First-principles data

formula	space group	case	functional	remark	binding energy (positive for attraction) [eV]
Cu	Fm-3m	interstitial carbon atom paired with a substitutional sulfur atom on the copper site, 108-site cell, 3.43 Å separation, no common host neighbours, C with 6 Cu neighbours	RPBE on rescaled r²SCAN geometries	not checked against measurements	0.110